Simulation summary

gaseous WCl5(NMe3) by PBE0-D3(BJ) -> shortest W–Cl bond distance between the central atom and a ligand 2.262 Å, longest W–Cl coordination distance at the W center 2.321 Å, W-N bond distance, center to ligand 2.415 Å, intrinsic atomic orbital partial charge on the central tungsten 1.28 e, atoms-in-molecules (AIM) charge of the central W atom 2.37 e